GaAlN₂ (space group P3m1), (112̄0) surface plane, 9.5 Å film
functional: DFT-LDA
ionization potential: 6.14 eV

Cu2WS4, As substituting for S in a sheet, 6.25% As
functional: r²SCAN
remark: doubtful
ionization potential: 5.73 eV

Ga₃Al₂Sb₅ (space group Imm2), (1 0 0) surface plane, 8.7 Å film
functional: HSE06+D3(BJ)
ionization potential: 5.06 eV

barium tungstate (space group I4₁/amd), (1 1 0) surface plane, 8.5 Å film
functional: GGA-PBEsol
ionization potential: 7.17 eV

Ga2AlSb3 (space group P3m1), (11-20) surface, 4.4 Å film
functional: HSE06@PBE
ionization potential: 5.24 eV

ScGaN₂ (space group P3m1), (112̄0) surface plane, 10.2 Å film
functional: HSE
ionization potential: 4.99 eV

In₄TeSeS₂ (space group Cm), ultrathin sheet, 1 layer
functional: PBE+D3(BJ)
remark: doubtful
ionization potential: 5.81 eV

θ-aluminum oxide, (1 0 0) surface plane, 11.6 Å film
functional: GGA-PBE
ionization potential: 6.94 eV

Ga₂TeSe (space group P3̄m1), ultrathin sheet, 1 layer
functional: PBE+D3(BJ)
remark: doubtful
ionization potential: 5.08 eV

HZO (space group P2₁), (0 0 1) surface plane, 15.9 Å film
functional: HSE06@PBE
ionization potential: 5.55 eV

wurtzite zinc sulphide, (112̄0) surface plane, 7.7 Å film
functional: PBE+D3(BJ)
ionization potential: 6.28 eV
experimental value: ZnS (phase not stated): ionisation energy = 7.5 eV

GeSiO₄ (space group P2₁/c), (0 0 1) surface plane, 9.4 Å film
functional: RPBE
ionization potential: 6.99 eV

HfSn₃Se₂S₆, ultrathin sheet
functional: HSE
ionization potential: 7.12 eV

BiSb₃S₃Te₃, ultrathin sheet
functional: HSE06@PBE
remark: doubtful
ionization potential: 5.15 eV

PtS2 (space group P-3m1), sheet, 2 layers
functional: rVV10
ionization potential: 5.67 eV

SnSiO₄ (space group Pmn2₁), (1 0 0) surface plane, 5.9 Å film
functional: HSE06@PBE
ionization potential: 8.90 eV